Computed values

## (101) symmetric tilt grain boundary about the [010] axis in θ-CuAl2, with Mg replacing Cu, 4.34 solutes per nm² of boundary
r²SCAN results
remark: a lower structure of the clean boundary exists; the solute changed the boundary's structure
shortest magnesium-copper distance: 2.61 Å
shortest magnesium-aluminum distance: 2.75 Å
Bader charge of the Mg solute: 1.54 e
solute-induced expansion normal to the boundary (relative to the clean boundary): 0.61 Å